When ZrS [P4/nmm] is calculated with r²SCAN, the magnetic moment per atom is 0.00 Bohr magnetons per atom. When chalcopyrite ZnSiAs2 [I-42d] is calculated with AFQMC on cohesion (against r2SCAN), the auxiliary-field quantum Monte Carlo correction to the cohesive energy is 0.02 eV atom⁻¹. When Th3Co2Tl2 [Cmmm] is calculated with r²SCAN, the modulus of rigidity (G) is 30 GPa and the Young's modulus is 81 GPa. When TiCoRuAl [F-43m] is calculated with r²SCAN, the α_V/3 at 300 K (r2SCAN, full QHA) is 7.1 ppm/K and the percentage of the positive CTE contribution offset by negative-Grüneisen modes at 300 K (r2SCAN) is 0.00 %. We ran r2SCAN+D4 on the (201) face of dimorphite (tetraarsenic trisulfide) and found that its surface energy per unit area is 0.15 J m⁻². When Hf3Pt4Sb4 [P-43m] is calculated with r²SCAN, the modulus of rigidity (G) is 52 GPa and the Young's modulus is 137 GPa. When CaCu3Ge4O12 [Im-3] is calculated with r2SCAN+U+rVV10, the mean atomic volume is 9.3 A^3/atom. We ran r2SCAN+rVV10 on the (110) face of bismuth dioxide [C2/c] and found that its VBM depth below vacuum is 5.13 eV.